Formula	Symmetry	System	Theory	Remark	Result
orthorhombic stannous selenide	Pnma, orthorhombic	-	r2SCAN	-	total magnetic moment per atom 0.0 μ_B/atom
Cs2KCuO2	P42/mnm	-	r2SCAN	-	total magnetic moment per atom 0.0 μ_B/atom
NaTi2O4	P1, triclinic	-	r²SCAN+U	-	formation energy -3.0 eV per atom
K2CuBN2	I4/mmm, tetragonal	-	r2SCAN	-	formation energy -0.5 eV per atom
MoAl5B3C	P3m1, trigonal	-	r2SCAN	-	density ρ 3.57 g/cm³; energy relative to competing phases 189 meV per atom; crystal binding energy relative to isolated atoms 5.04 eV per atom; density of states at the Fermi energy 0.25 per eV per atom
LiMgFeF6	Pc, monoclinic	-	HSE06	-	Heyd–Scuseria–Ernzerhof (HSE06) energy gap Eg 5.20 eV
NaNiZr2F11	C2/m, monoclinic	-	PBE	-	density ρ 3.59 g/cm³; energy relative to competing phases -9 meV per atom; crystal binding energy relative to isolated atoms 5.29 eV per atom
Fr2SiS3	C2/m	-	r²SCANh	-	calculated band gap Eg 4.0 eV
Li3MoBr6	P31m, trigonal	-	r²SCAN+D4	-	calculated band gap Eg 1.8 eV
Cu5Al	P-62m, hexagonal	-	r2SCAN	-	shear modulus 57 GPa; E 151 GPa
LiNi3B2	P6222, hexagonal	-	PBE	-	total magnetic moment per atom 0.0 μ_B/atom
PbPtF4	I4/mcm, tetragonal	-	HSE06	-	calculated band gap Eg 3.6 eV
Hf5C4S	P63/mmc, hexagonal	-	PBE	-	total magnetic moment per atom 0.0 μ_B/atom
Ba2ThHfO6	I4/m, tetragonal	-	r2SCAN	-	formation energy -3.6 eV per atom
AcPd3Au2	P6/mmm	no spin	r²SCAN+rVV10	-	calculated band gap Eg 0.0 eV
AgFe2OF5	Pmma	-	r²SCAN+U fit to orders	-	spin-wave bandwidth (total-energy mapping method) 71 meV; Curie–Weiss temperature ΘCW from exchange parameters fitted to magnetic orderings -766 K; spin-wave velocity (total-energy mapping) 21.1 km/s; mean-field T_N from exchange constants fitted to magnetic orderings 702 K
FeGa4N5	I-4m2, tetragonal	-	r²SCAN+rVV10	-	total magnetic moment per atom 0.0 μ_B/atom
Np2Ir3Pb	P63/mmc	-	r2SCAN	-	density ρ 17.53 g/cm³; crystal binding energy relative to isolated atoms 5.97 eV per atom; density of states at the Fermi energy 0.604 per eV per atom
RbCdBr3	Pnma	-	HSE06	-	calculated minimum vertical gap between the valence and conduction bands 4.21 eV
Ba2InBS5	Cm	-	r2SCAN	-	formation energy -1.5 eV per atom
ZnMnWBr7	C2221, orthorhombic	-	r²SCAN+U+rVV10	-	total magnetic moment per atom 0.0 μ_B/atom
MgMn3N	Pm-3m	-	r2SCAN	-	mean atomic volume 13 Å^3/atom
ZrTa2WOs2	P4/mmm, tetragonal	-	r2SCAN	-	formation energy -0.4 eV per atom
Rb3RhO3	Cmcm	-	r2SCAN	-	density ρ 4.28 g/cm³; crystal binding energy relative to isolated atoms 3.39 eV per atom
Li3Cr2SiF12	Fddd, orthorhombic	-	r²SCAN+U	the magnetic order is undecided	largest atom-resolved magnetic moment 3.19 Bohr magnetons; magnetisation μ0M 0.40 T
zirconium silicon selenide (ZrSiSe)	P4/nmm, tetragonal	-	r²SCAN+rVV10	-	formation energy -1.2 eV per atom
Tl3PbF5	P4/nmm, tetragonal	-	HSE06	-	calculated minimum vertical gap between the valence and conduction bands 3.78 eV
Y4CoNi3Sb4	P-43m, cubic	-	PBEsol	the magnetic order is undecided	total magnetic moment per atom 0.0 μ_B/atom
SnICl	Pnma, orthorhombic	-	r²SCAN+rVV10	-	density ρ 4.46 g/cm³; energy relative to competing phases 40 meV per atom; crystal binding energy relative to isolated atoms 2.93 eV per atom
KNa2BiF6	Pmn21, orthorhombic	-	r²SCAN+rVV10	-	density ρ 4.65 g/cm³; energy relative to competing phases 37 meV per atom; crystal binding energy relative to isolated atoms 3.97 eV per atom
MnH3P2O8	P-1, triclinic	-	r²SCAN+U+rVV10	-	mean atomic volume 11 Å^3/atom
MnNi2Pt	P4/mmm, tetragonal	-	PBE	-	density ρ 12.01 g/cm³; energy relative to competing phases 13 meV per atom; crystal binding energy relative to isolated atoms 4.96 eV per atom; density of states at the Fermi energy 0.77 per eV per atom